DFT results

HSE06 run on Ta_Hf near the a-HfO₂/a-SiO₂ interface, layer: amorphous HfO₂, distance from interface 2: 0.1 Å, bonded atoms: 7 O (remark: one site in one model; this method missed its lab check) finished: isotropic Ta-181 hyperfine coupling of the atom with the most spin (charge state -3) = 86.9 MHz